Computed values

Task: estimate the DFT-PBE result for Mg2FeTiO6 (space group R3).
Answer: ΔHf -2.3 eV per atom

Q: What does HSEsol give for CsRbWO4 (space group Pnma)?
A: The calculated Eg is 6.3 eV.

Q: What does DFT-r2SCAN give for Fe3Ni3Si2 (space group R3m, No. 160)?
A: The magnetization M is 0.0 μ_B/atom.

Q: What does DFT-PBE give for CeCoZn (space group P-62m, No. 189)?
A: The ρ is 8.18 g cm⁻³, the cohesive energy of the solid is 3.77 eV per atom and the DOS at the Fermi level is 1.52 per eV per atom.

Q: What does DFT-HSE06 give for CsCdP (space group P213)?
A: The calculated Eg is 1.4 eV.

Task: estimate the DFT-PBE result for Ga2CrSe4 (space group I-4).
Answer: ΔHf -0.4 eV per atom

Task: estimate the DFT-r2SCAN result for Rb2SiTe3 (space group C2/m, No. 12).
Answer: ρ 3.82 g cm⁻³ and cohesive energy of the solid 2.97 eV per atom

Task: estimate the DFT-r2SCAN result for NaFe2O3 (space group P-1, No. 2).
Answer: ρ 4.89 g cm⁻³, energy relative to competing phases 74 meV/atom, cohesive energy of the solid 4.76 eV per atom and DOS at the Fermi level 0.29 per eV per atom

Task: estimate the r²SCAN+rVV10 result for KTl2Ag3S3 (space group P4/nmm, No. 129).
Answer: ρ 6.94 g cm⁻³, energy relative to competing phases 32 meV/atom and cohesive energy of the solid 3.14 eV per atom

Q: What does DFT-r2SCAN give for NaBa2VO5 (space group I4cm, No. 108)?
A: The ρ is 4.57 g cm⁻³, the energy relative to competing phases is 101 meV/atom and the cohesive energy of the solid is 5.39 eV per atom.

Task: estimate the G0W0 with the Bethe-Salpeter equation (from r²SCAN) result for CsRbCl2 (space group P4/mmm, No. 123).
Answer: calculated G0W0+BSE optical gap 7.55 eV, energy of the lowest-lying direct excitonic state at the G₀W₀+BSE level 7.55 eV and calculated binding energy of the exciton associated with the optical gap 0.83 eV

Task: estimate the r²SCAN+rVV10 result for SnO·2H2O (space group Cmc2_1, No. 36).
Answer: volume per atom 11 Å³/atom